compound  space group  functional  remark  result
LaMgIrO$_{6}$  P312  DFT (r2SCAN)  -  logarithmic volume derivative of the magnetic moment 0.02; hydrostatic bulk modulus 121 GPa
Ca$_{8}$Pt$_{2}$Ga  C2/m  DFT (r2SCAN)  -  Ca–Pt nearest-neighbor distance 2.97 Å; Ca–Ga nearest-neighbor distance 3.18 Å
KGaH2  Pnma  DFT (r2SCAN)  -  EFG V$_{zz}$ (K) 1.16 ×10²¹ V/m²; (V$_{xx}$ − V$_{yy}$)/V$_{zz}$ at the K site 0.03; magnitude of the K quadrupole coupling constant 1.69 MHz; highest-frequency K NQR line 0.845 MHz; EFG V$_{zz}$ (Ga) 5.98 ×10²¹ V/m²; (V$_{xx}$ − V$_{yy}$)/V$_{zz}$ at the Ga site 0.54
IrRuCaB₂  No. 119  DFT (r2SCAN)  -  width of the photon-energy range with hyperbolic dispersion 0.00 eV; average interband ε₂ between 800 and 2500 nm 4.2
KTl$_{2}$TaSe$_{4}$  I-42m  r2SCAN shifted to the HSE06 gap + spin-orbit coupling  -  n$_{⊥c}$ (λ = 589 nm) 2.95; n$_{c}$(589 nm) 2.65
CaVBr$_{4}$  C2/m  r2SCAN+U+rVV10  -  energy above hull (E$_{hull}$) 23 meV per atom; ρ 3.94 g/cm³
Tl2VTe3O12  R-3m  DFT (r2SCAN)  -  EFG V$_{zz}$ (Tl) -0.049 ×10²¹ V/m²; (V$_{xx}$ − V$_{yy}$)/V$_{zz}$ at the Tl site 0.00; EFG V$_{zz}$ (V) -9.81 ×10²¹ V/m²; (V$_{xx}$ − V$_{yy}$)/V$_{zz}$ at the V site 0.00; magnitude of the V quadrupole coupling constant 12.3 MHz; highest-frequency V NQR line 2.64 MHz
Y2Sc2Sn2N  I4/mmm  DFT (r2SCAN)  -  elastic tensor component C$_{11}$ 168 GPa; elastic tensor component C$_{12}$ 57.6 GPa; elastic tensor component C$_{13}$ 41.9 GPa; elastic tensor component C$_{33}$ 159 GPa; elastic tensor component C$_{44}$ 38.3 GPa; elastic tensor component C$_{66}$ 90.1 GPa
Fe$_{4}$Zn$_{9}$  I-43m  DFT (r2SCAN)  -  smallest iron–iron separation d$_{min}$ 2.46 Å; smallest zinc–zinc separation d$_{min}$ 2.54 Å; Fe–Zn nearest-neighbor distance 2.56 Å
Cu$_{3}$Ni$_{3}$Se$_{8}$  R-3m  DFT (r2SCAN)  -  average Bader volume of Cu 13.6 Å³; average Bader volume of Ni 10.6 Å³; average Bader volume of Se 23.3 Å³
CsMnSb  P4/nmm  r2SCAN+rVV10  -  separation of the two highest valence bands in the VBM spin channel 0.00 eV
Mn$_{5}$Ir  Cmmm  DFT (r2SCAN)  -  bare plasma frequency ω$_{pl}$ 3.28 eV; root-mean-square Fermi velocity 3.86 ×10⁵ m/s; ρλ 19.1 ×10⁻¹⁶ Ω m²; minimum plasma energy ħω_p 2.21 eV; plasma frequency along the direction where it is highest 3.96 eV; resistivity × MFP along the best axis 13.6 ×10⁻¹⁶ Ω m²
beta-W-type Nb$_{3}$In  -  DFT (r2SCAN)  elastically unstable  elastic tensor component C$_{11}$ 237 GPa; elastic tensor component C$_{12}$ 123 GPa; elastic tensor component C$_{44}$ -7.2 GPa
RuCoLa₂Ge₂  No. 115  DFT (r2SCAN)  -  density of states at the Fermi level 0.47 per eV per atom
MnFe$_{6}$Al$_{3}$  P2$_{1}$/m  DFT (r2SCAN)  -  V/N 12.5 Å3/atom
(NH$_{4}$)$_{2}$SO$_{3}$·H$_{2}$O  P2$_{1}$/c  r2SCAN+rVV10  -  theoretical direct band gap 5.23 eV
Zn$_{4}$Al  R-3m  DFT (r2SCAN)  -  rigidity modulus 17.3 GPa; tensile modulus 48.7 GPa; negative ratio of transverse to axial strain 0.41; ρ 6.52 g/cm³; hydrostatic bulk modulus 87.1 GPa; A$_{U}$ 8.1
Ca$_{2}$ErUO$_{6}$  R3  r2SCAN+U  4f levels left out  energy above hull (E$_{hull}$) 1 meV per atom; ρ 6.66 g/cm³; μ$_{net}$ without 4f moments 1 μB per formula unit
CuFeCrO$_{4}$  P4$_{1}$22  r2SCAN+U  -  average net Bader charge per Cu atom 1.21 e; average net Bader charge per Fe atom 1.91 e; average net Bader charge per Cr atom 1.86 e; average net Bader charge per O atom -1.24 e
Mn3Fe  Immm  DFT (r2SCAN)  -  EFG V$_{zz}$ (Fe) -1.98 ×10²¹ V/m²; (V$_{xx}$ − V$_{yy}$)/V$_{zz}$ at the Fe site 0.38
Mg2Pd3Si  Cmmm  DFT (r2SCAN)  -  real part of the relative permittivity at 633 nm -8.4; dielectric loss factor ε″ at 633 nm wavelength 5.8
Ba$_{2}$Pd$_{4}$CuSb$_{3}$  P-4m2  DFT (r2SCAN)  -  interband part of Im ε(ω) at a photon energy of 0.5 eV 48; interband part of Im ε(ω) at a photon energy of 0.75 eV 28; interband part of Im ε(ω) at a photon energy of 1 eV 17; interband part of Im ε(ω) at a photon energy of 1.25 eV 14; interband part of Im ε(ω) at a photon energy of 1.5 eV 14; interband part of Im ε(ω) at a photon energy of 2 eV 11
Cs$_{2}$RbPuCl$_{6}$  P2$_{1}$/c  r2SCAN+U  -  magnitude of the Rb quadrupole coupling constant 3.06 MHz; highest-frequency Rb NQR line 1.54 MHz
CuPdSe  C2/m  DFT (r2SCAN)  -  Cu–Se nearest-neighbor distance 2.47 Å; Pd–Se nearest-neighbor distance 2.56 Å